Calculated properties

crystal, symmetry, system, theory, magnetization M [μ_B/atom]
Cr1 Na1 Se2 (11-20) surface, "R3m, #160", 5.6 Å thick film, LDA, 0.75
Ba3Zn2NiO6, C2, -, LDA, 0.17
Al3 Ir2 Mn1 (110) surface, "P4/mmm, #123", 8.3 Å thick film, PBEsol, 0.41
Cl6 Cs1 Re1, -, "(11-20) film, slab thickness of about 14 Å, indexed in the ordered cell, Cl atoms nearest the surface replaced with Br", r²SCAN, 0.25